Calculated properties

We ran PBEsol on a neutral Sc vacancy (4-fold site) in Ba2Sc2O5 (Ima2) (36-atom cell) and found that its calculated largest energy gap near the Fermi level is 3.274 eV and its calculated HOMO-LUMO gap is 0.000 eV.
When the Nb_Si defect in cubic perovskite SrSiO3 (12.5% Nb-doped) is calculated with HSE06, the calculated largest energy gap near the Fermi level is 2.707 eV, the calculated HOMO-LUMO gap is 1.603 eV, the net spin magnetization integrated over the cell is 1 Bohr magnetons and the largest local spin magnetic moment μ_spin is 0.751 Bohr magnetons.
When CuTa2O6 (phase not stated) is measured, the band gap is 2.4 eV. We ran r2SCAN0 on CuTa2O6 (Imm2) and found that its calculated largest energy gap near the Fermi level is 4.609 eV, its calculated HOMO-LUMO gap is 4.609 eV and its largest local spin magnetic moment μ_spin is 0.797 Bohr magnetons.
We ran AM05 on Cd substituting for In (site 2 of 2) in TlInBr3 (R3) (1 in 6) (remark: doubtful: the moment doesn't fit the electron count, so bands are partly filled on this k-mesh) and found that its calculated largest energy gap near the Fermi level is 0.365 eV and its calculated HOMO-LUMO gap is 0.000 eV.